Simulation summary

[r2SCAN meta-GGA] triclinic SnSiGeO₆ (P1), +2.4% (010) biaxial strain: electron effective mass = 0.48 m₀
[rVV10] triclinic C₁₆H₁₄IN₃S₂ (P1) (remark: doubtful: the cell isn't fully relaxed): electron effective mass = 4.08 m₀
[DFT (PBEsol)] monoclinic NaZrPO₅ (C2/c): electron effective mass = 1.33 m₀
[WC+SOC] trigonal CaAg₂S₂ (P3̄m1), pressure: 10 GPa: electron effective mass = 0.17 m₀
[GLLB-SC] monoclinic C₄H₈N₂O₄ (C2/m), shear strain of +3.6% between the [100] and [010] directions (remark: doubtful): electron effective mass = 2.28 m₀
[HSE06 hybrid DFT] wurtzite CdSe: electron effective mass = 0.11 m₀; vs experiment: electron mass = 0.13 m_e (wurtzite, 300 K)
[DFT (PBEsol)] HfZrSi2O8 (Cm): electron effective mass = 1.98 m₀
[r2SCAN+D3(BJ)] triclinic Pb₄H₆Cl₁₀Si₄ (P1̄), ε_[100] = -1.2%, uniaxial (remark: doubtful): electron effective mass = 1.01 m₀
[HISS] monoclinic CuFeBr₂I₂ (C2): electron effective mass = 3.34 m₀
[WC] KLa2NbO6 (R3): electron effective mass = 3.14 m₀
[r2SCAN meta-GGA] monoclinic Cu₂HgSiSTe₃ (Cm) (remark: doubtful: the gap is so narrow that the bands may be inverted): electron effective mass = 0.16 m₀
[rVV10] orthorhombic CBr₄N₂S₃ (Pna2₁), pressure: 3 GPa: electron effective mass = 3.03 m₀
[HSE06 hybrid DFT] orthorhombic Cs₄Au₂AsP (Amm2), [100] axis strained by -2.4%, remaining dimensions unchanged: electron effective mass = 0.40 m₀
[TASK] cubic KYHfTiO₆ (F4̄3m): electron effective mass = 0.60 m₀
[r2SCAN meta-GGA] orthorhombic Ba₂MgBi₂ (Cmc2₁), ε_[010] = -1.6%, uniaxial: electron effective mass = 0.13 m₀
[DFT (PBEsol)] hexagonal La₃CuZrS₇ (P6₃), -2.4% (101̄0) biaxial strain (remark: doubtful): electron effective mass = 1.07 m₀
[DFT-LDA] monoclinic B₈N₂AsP₃Sb₂ (C2): electron effective mass = 0.30 m₀
[DFT (PBEsol)] hexagonal Ga₄SiC₄ (P6₃mc), +0.75% (0001) biaxial strain: electron effective mass = 0.27 m₀
[DFT-LDA] C12H14N2O2Se4 (P21/c): electron effective mass = 2.69 m₀
[DFT (PBEsol)] tetragonal Cd₄MnSe₄Te (I4̄) (remark: doubtful: the gap is so narrow that the bands may be inverted): electron effective mass = 0.03 m₀
[MS2] tetragonal BeNa₂GeS₄ (I4̄): electron effective mass = 2.60 m₀
[TM] Ta3V3N10 (Amm2), +0.5% biaxial strain in the (001) plane (remark: doubtful): electron effective mass = 0.65 m₀
[r2SCAN+D4] AgGaSe2 (Ibam): electron effective mass = 0.42 m₀
[rev-vdW-DF2] tetragonal SO₃ (P4̄2₁c), pressure: 4 GPa: electron effective mass = 0.74 m₀
[PBEsol+D3(BJ)] triclinic C₄H₁₂I₄N₂ (P1̄) (remark: doubtful): electron effective mass = 1.18 m₀
[r2SCAN+D3(BJ)] orthorhombic CTe₂ (Pbcn) (remark: doubtful): electron effective mass = 0.70 m₀
[MVS] trigonal SrAt₂ (P3̄m1): electron effective mass = 0.66 m₀
[PBEsol+D3] monoclinic InAl₅P₂As₄ (Cm) (remark: doubtful): electron effective mass = 0.31 m₀
[vdW-DF] cinnabar (HgS) (P3₂21): electron effective mass = 0.44 m₀; vs experiment: HgS (sphalerite, F-43m): electron mass = 0.045 m_e
[PBEsol+D3(BJ)] triclinic SeS (P1), +1% (001) biaxial strain: electron effective mass = 0.86 m₀
[EV93] rhombohedral CaGeSe₂O₈ (R3̄m), keeping the CaGeS₂O₈ lattice: electron effective mass = 0.49 m₀
[TPSS] nitronium nitrate (N₂O₅): electron effective mass = 7.80 m₀